Calculated properties

the reaction HI* → H* + I* on Rh(111) precovered with 1.3 hfac per nm², 1.57 nm² cell, hfac: hexafluoroacetylacetonate by rev-vdW-DF2 (remark: this method missed its lab check on clean surfaces' barriers; the saddle is mainly another motion than the bond's breaking) => activation energy (E_a) relative to the adsorbed reactant state 0.04 eV, activation energy of the reverse reaction from the separately adsorbed products 1.89 eV
surface step Ru(acac)3* → Ru(CH₃C(O)CHC(CH₂)O)(acac)2* + H* on a slab of Ru(101̄5) carrying 1.2 preadsorbed acetylacetonate per nm², 1.69 nm² cell, acac: acetylacetonate by r2SCAN+rVV10//rev-vdW-DF2 (remark: the same calculation in rev-vdW-DF2 missed its lab check on clean surfaces' barriers) => activation energy (E_a) relative to the adsorbed reactant state 0.29 eV, saddle-point energy with respect to the gaseous reactant -5.17 eV, ΔE_TS relative to the clean surface (gas-phase reference for both) 0.81 eV
the reaction HCOOH* → HCOO* + H* on Mo(110) precovered with 1.8 CH2CHCHCH2 per nm², 1.12 nm² cell by RPBE//rev-vdW-DF2 (remark: the layer has a lower arrangement that the search missed) => activation energy (E_a) relative to the adsorbed reactant state 0.54 eV, activation energy of the reverse reaction from the separately adsorbed products 1.82 eV, ΔE_TS relative to the clean surface (gas-phase reference for both) 0.08 eV